{"formula": "Si: silicon with 3 O and 1 H added, in charge state +1, structure 3db565", "xc": "DFT-r2SCAN", "E − E_initial [eV]": -0.42}
{"formula": "HfO2: the (−111) surface of monoclinic HfO2 with 2 F and 1 H added, structure cbed49", "xc": "PBEsol", "E − E_initial [eV]": 0.13}